First-principles data

CsTlSnF₆ (P3m1) by DFT-LDA (remark: doubtful: it includes the strain energy of another functional's geometry) → ΔH_mix relative to Tl₂SnF₆ (P3̄m1) and Cs₂SnF₆ (P3̄m1) 15.46 meV/atom